Computed values

non-defect Si–Si bond near the interface of Si(001) covered by SiO₂, 0.2 Å into the amorphous SiO2 from interface 2, at a site bonded to 1 O + 3 Si, Fermi level at the VBM of Si; HISS (remark: one site in one model; not checked against measurements); energy to form charge state 0 from the neutral as-built site: 0.00 eV